Q: What does r2SCAN+rVV10 give for single-layer α-In2Se3 (at -1% biaxial strain, relaxed from a polar start, fourfold metal below and sixfold above) (remark: not checked against measurements; another form is lower than the polar one)?
A: The valence band maximum relative to the vacuum above (at 0.26 of the way from Γ to M) is -6.644 eV and the conduction band minimum relative to the vacuum above (at Γ) is -5.413 eV.

Task: estimate the r2SCAN + one-dimensional multiphonon theory with HSE06 coupling result for v_N in sinoite (disilicon dinitride oxide) (net spin 0 μB at charge +1 and 1 μB at charge 0) (remark: the same atoms are lower as another defect; from an extrapolated curve; other routes probably dominate; depends on where the coupling is taken; such values missed their lab check badly, and real capture can be far faster).
Answer: direct multiphonon capture cross-section at 300 K (electron capture at charge +1) 1.5e-20 cm²

Task: estimate the RPBE//rev-vdW-DF2 result for the reaction Ru(EtCp)2* → Ru(cyclo[C(CHCH3)CHCHCHCH])(EtCp)* + H* on Ru/Si-terminated CsCl-type RuSi(110) (remark: the top lies below the separated reactants or products).
Answer: energy of the transition state relative to the gas-phase reactant 1.71 eV

Q: What does r²SCAN give for interstitial oxygen in amorphous indium gallium zinc oxide (In:Ga:Zn = 2:3:1) (charge 0, as a peroxide ion, with O bonded to In at 2.10 Å, In at 2.13 Å, and O bonded to Ga at 1.91 Å, In at 2.33 Å) (remark: a learned potential made the glass)?
A: The O-O bond length is 1.458 Å, the highest harmonic wavenumber of the defect's atoms, with the host held is 942 cm-1 and the mean Bader charge of that O is -0.68 e.

Task: estimate the r²SCAN result for N on O's site next to Si on Ga's site in InGaZnO4 [P2/m] (Ga and Zn ordered in rows, charge +1, C1 symmetry, local vibrational mode: the 3rd highest of 4) (remark: its lab check passed, but had no case like this).
Answer: isotope shift of the harmonic wavenumber (³⁰Si in place of ²⁸Si at the defect's Si) -0.6 cm-1 and isotope shift of the harmonic wavenumber (¹⁵N in place of ¹⁴N at the defect's N) -6.1 cm-1

Q: What does harmonic transition-state theory on RPBE//rev-vdW-DF2 give for the reaction Ru(PF2)2(PF3)* → Ru(PF2)(PF3)* + PF2* on Ru(0001) (remark: a ligand is bound by another atom than usual)?
A: The log10 of the forward rate constant in s⁻¹ (200 °C) is 6.9, the log10 of the forward rate constant in s⁻¹ (300 °C) is 8.0 and the log10 of the forward rate constant in s⁻¹ (400 °C) is 8.8.

Q: What does PBEsol give for 2-atom Pt cluster on the Ta(110) surface (lowest form found, unreacted with the surface) (remark: the same calculation in r2SCAN+rVV10 missed its lab check)?
A: The binding energy per atom against isolated adatoms (positive if bound) is -0.04 eV, the energy to detach one atom as an isolated adatom is -0.08 eV and the energy per atom relative to the bulk metal is -1.21 eV.

Task: estimate the RPBE//rev-vdW-DF2 result for H2O adsorbed on Al-terminated Al3Ti(110) (remark: the same calculation in rev-vdW-DF2 missed its lab check).
Answer: adsorption energy (negative if bound) -0.22 eV

Task: estimate the harmonic transition-state theory on r2SCAN+rVV10//rev-vdW-DF2 result for the reaction Si3H8* → SiH3SiHSiH3* + H* on Si-terminated MnP-type RhSi(011) (axes b < a < c) (remark: the same calculation in rev-vdW-DF2 missed its lab check on barriers; an adsorbate has partly split; it probably has a faster way to split).
Answer: log10 of the backward rate constant in s⁻¹ (300 °C, per site at unit coverages) -4.1

Task: estimate the r²SCAN result for fcc Cu Σ3(112)[1-10] symmetrical tilt grain boundary with Zn solute (one solute atom per 0.63 nm²) (remark: this method missed its lab check).
Answer: segregation energy from a substitutional site in bulk Cu (negative if bound) (most stable site) -0.07 eV

Q: What does r2SCAN+rVV10 give for one CH4 molecule in a-SiCN:H (39 at.% H, Si36N22C28H54) (at one cell's bottleneck, in a ring of 12 Si, 5 C and 7 N atoms, centred 1.4 Å from the nearest atom of the undisturbed glass, closest contact H to H 1.85 Å, at the transition state) (remark: the glass is a bond-switching model)?
A: The harmonic wavenumber of the guest with the glass held still (13th highest mode) is 340 cm-1 and the harmonic wavenumber of the guest with the glass held still (14th highest mode) is 260 cm-1.

Q: What does r²SCAN give for wurtzite AlN with 8.33% Sc on the cation sublattice ((0001) film at -3% biaxial strain, one quasi-random Al44Sc4N48 cell, single domain) (remark: not checked against measurements)?
A: The piezoelectric constant d33,f of a clamped film (along its normal) is 2.56 pm/V.

Q: What does r2SCAN ΔSCF give for Ag_Hf in hafnium zirconate (HfZrO4) [Pc] (polar orthorhombic phase, Hf and Zr in alternate (001) planes, charge -3, atom: Zr with 7 O at 1.99 to 2.35 Å, 3.6 Å from the defect) (remark: such values missed their lab check, which had only other elements)?
A: The core-level Zr 3d binding-energy shift (relative to the perfect crystal) is -0.72 eV, the initial-state part of the Zr 3d shift (relative to the perfect crystal) is -0.65 eV and the final-state (screening) part of the Zr 3d shift (relative to the perfect crystal) is -0.07 eV.

Task: estimate the r²SCAN result for an O atom (bonded to 3 In and 1 Ga; 2.83 Å from the defect) at interstitial H (charge -1; as a hydroxyl; nearest metals In at 2.6 Å, Ga at 2.7 Å, In at 2.7 Å, In at 3.1 Å and Zn at 3.2 Å) in a-InGaZnO (In:Ga:Zn = 10:1:1) (remark: such values missed their lab check; a learned potential made the glass; metals trap two of the electrons, and in HSE06 such forms are almost never as stable as charge +1; includes a lasting rearrangement of the glass).
Answer: quadrupole coupling C_Q of ¹⁷O -2.39 MHz and field-gradient asymmetry η 0.64

Task: estimate the optB88-vdW//rev-vdW-DF2 result for Mo(N(CH3)2)3/Mo5Si3(110) (Si-terminated) (remark: the same calculation in rev-vdW-DF2 missed its lab check).
Answer: formation energy (against Mo(s), CH4(g), NH3(g) and H2(g)) 4.36 eV

Task: estimate the CCSD(T)//ωB97X-D3(BJ) result for the gas-phase dissociative electron attachment e⁻ + SbCl3(OH2) → SbCl2(OH2)⁻ (as loosely held pieces) + Cl (remark: not checked against measurements; a ground state's spin is unsure).
Answer: thermochemical threshold energy at 0 K 1.30 eV